Simulation summary

the gas-phase dissociative ionization e⁻ + TaClBr3 → TaClBr2⁺ + Br + 2 e⁻ / CCSD(T)//ωB97X-D3(BJ) (remark: not checked against measurements) / thermochemical onset at 0 K: 11.05 eV
gas-phase reaction TeH(tBu) → TeH2 + Me2C=CH2 / ωB97M-V//PBE0-D3(BJ) (remark: not checked against measurements; spin-contaminated) / H_TS − H_reactants at 298 K, single step: 204.5 kJ/mol / G_TS − G_reactants at 298 K and 1 bar, single step: 194 kJ/mol / G_TS − G_reactants at 500 K and 1 bar, single step: 189 kJ/mol / G_TS − G_reactants at 700 K and 1 bar, single step: 186 kJ/mol
m-HfO2, La substituting for Hf (La_Hf), charge +1, spin 1, about C1 symmetry, nucleus: O with 1 O at 2.10 Å and 4 Hf at 2.20 to 2.45 Å, 2.1 Å from the atom with the most spin / DD-PBE0 on HSE06 geometries (remark: a lower, rearranged state exists) / ¹⁷O isotropic hyperfine coupling constant: -35.7 MHz / anisotropic ¹⁷O hyperfine coupling constant b (A∥ = a + 2b): -36.1 MHz / C_Q(¹⁷O): -7.05 MHz / spin-up minus spin-down electron count in the atom's Voronoi cell: 0.444 electrons
second transition state in the aqueous cleavage of the Si-O bond of Si(OSi(OH)3)2F-OSi(OH)3 (a cluster model of SiO2) by water (helped by H3PO4), 3 further explicit waters, etchant at 1 mol/L, associative path; at this point: H transfer / ωB97M-V/SMD//B3LYP-D4 / Si–O(leaving group) Wiberg bond index: 0.66 / net atomic charge of the silicon centre from intrinsic atomic orbitals: 1.92 e / q_IAO(leaving O): -1.02 e
amorphous WO3 with 4.1 OH per nm² (a model of tungsten's native oxide), tricarbonyl(trimethylenemethane)ruthenium adsorbed on a full inhibitor layer of butylphosphonic acid (bound by BuPO3H2 + OH* → PC4H10O3* + H2O; 1.4 per nm²), less one molecule per cell,, 1.46 nm² cell / r2SCAN+rVV10 (remark: one patch of a glass that a learned potential made) / closest H···W contact, H of the molecule to W of the surface: 3.02 angstrom / precursor Ru height above the top non-hydrogen atom of the undisturbed layer: -0.3 angstrom / net Bader charge on the adsorbed molecule: 0.01 e
amorphous HfO2 on monolayer MoS2, O atom (bonded to 4 Hf at 2.06 to 2.44 Å; 4.2 Å from the defect's centre; 4.0 Å into the amorphous HfO2 from the interface) at an O vacancy (charge +2; 6.1 Å into the amorphous HfO2 from the interface) in a stack / PBEsol ΔSCF on HSE06+D3(BJ) geometries (remark: atoms' shifts narrowly missed their lab check; one small model of the interface; includes a wider rearrangement of the stack) / O 1s chemical shift from the average binding energy in the bulk-like region of the amorphous HfO2 in the absence of the defect: 0.61 eV / O 1s initial-state shift with respect to the average binding energy in the interior of the amorphous HfO2 without the defect: 0.61 eV / core-hole screening part of the oxygen 1s XPS peak shift from the mean position inside the defect-free amorphous HfO2 layer: 0.00 eV
HfCl3⁺ + Cl + 2e⁻ channel in electron ionization of gaseous HfCl4 / B2GP-PLYP-D3(BJ)//ωB97X-D3(BJ) (remark: not checked against measurements) / thermochemical onset at 0 K: 13.01 eV
the gas-phase reaction [CaMe2]2 → 2 CaMe2 / PBE0-D3(BJ) (remark: not checked against measurements) / enthalpy of dissociation at 298 K: 215.2 kJ/mol / reaction entropy at a temperature of 298 K and a pressure of 1 bar: 175 J/(mol K)
non-polar orthorhombic (Pbcn) HfO2 with Al on 6.25% of the cation sites and compensating vacancies on 1.56% of the O sites, clamped to the polar phase's (001) plane at 0% biaxial strain, in its own lowest orientation, one quasi-random Hf30Al2O63 cell / r2SCAN+rVV10 (remark: not checked against measurements) / shortest cell edge in the pseudocubic setting: 4.998 angstrom / pseudocubic lattice parameter b_pc, with a_pc ≤ b_pc ≤ c_pc: 5.223 angstrom / max(a_pc, b_pc, c_pc): 5.543 angstrom
HfSiO4 (I41/amd), Zn on Si's site, with the pure elements as reservoirs / HSE06 (remark: not checked against measurements) / formation energy with the Fermi level at midgap: 5.99 eV / favored charge state for the Fermi level at the gap center: -2 e / defect formation energy of the -1 charge state for E_F at the valence band edge: 11.57 eV / defect formation energy of the -2 charge state for E_F at the valence band edge: 13.20 eV
AsB (#216), Mn_B at the (111) CTB, rotational twin, charge state -1 / PBEsol on r2SCAN geometries (remark: not checked against measurements) / dopant segregation energy at the site closest to the fault plane, taken from the side of the polar fault with the lower dopant energy, negative values meaning segregation is favored: -0.108 eV
gas-phase reaction Ru(EtCp)2 → Ru(EtCp) + EtCp / ωB97M(2)//PBE0-D3(BJ) (remark: not checked against measurements; far from the other functionals) / molar enthalpy of reaction at 298 K: 628.7 kJ/mol